Simulation summary

trigonal Sc2In4O9 (space group P-3c1)
functional: DFT-r2SCAN
surface oxygen vacancy formation energy: 3.39 eV

Rb5GdMo4O16 (space group P2/m)
functional: r2SCAN+U
surface oxygen vacancy formation energy: 4.40 eV

Mn2SiO4 (space group Pnma)
functional: r2SCAN+U
surface oxygen vacancy formation energy: 5.33 eV

Na4CrO5 (space group I4)
functional: r2SCAN+U
surface oxygen vacancy formation energy: 3.42 eV